Simulation summary

Formula, Symmetry, Theory, Result
Ag2CoF6, P21/c, HSE06, largest sphere-integrated Co moment magnitude 3.13 μ_B; largest sphere-integrated Ag moment magnitude 0.34 μ_B; largest sphere-integrated F moment magnitude 0.17 μ_B
C6H20CuNiO16, "P-1, no. 2", HSE06, largest sphere-integrated Ni moment magnitude 1.75 μ_B; largest sphere-integrated Cu moment magnitude 0.78 μ_B